[HSE06] LaSF (lanthanum fluoride sulfide) (space group P-6m2, No. 187), (11-20) surface, d_slab = 8.2 Å: surface energy per unit area = 0.79 J/m²
[PET-OMat-S (machine-learned potential)] LaAuN (space group P4/nmm, No. 129), (1 0 0) surface, d_slab = 5.5 Å: surface energy per unit area = 1.21 J/m²
[PET-OMat-S (machine-learned potential)] Mn2Fe5Co (space group I4mm, No. 107), (1 0 0) surface, d_slab = 7.9 Å: surface energy per unit area = 2.47 J/m²
[PBEsol] V5Si (space group Cmmm, No. 65), (0 1 0) surface, d_slab = 12.2 Å: surface energy per unit area = 3.17 J/m²
[r2SCAN] CrRh2Te4 (space group C2/m), (110) surface, 3.8 Å film (remark: doubtful): surface energy per unit area = 0.56 J/m²
[HSE06] In2GaAlTe4 (space group I-42m, No. 121), (1 0 0) surface, d_slab = 16.6 Å (remark: doubtful: the cells may differ in a second way, such as a distortion that only some of them made, so their differences needn't come from the stated change): surface energy per unit area = 0.13 J/m²
[SevenNet-l3i5 (machine-learned potential)] YFeGe (space group I4/mmm, No. 139), (1 0 0) surface, d_slab = 8.0 Å: surface energy per unit area = 1.22 J/m²
[HSE06] SnSi8C (space group R3m, No. 160), (11-20) surface, d_slab = 3.8 Å (remark: doubtful: it includes the strain energy of another functional's geometry): surface energy per unit area = 0.71 J/m²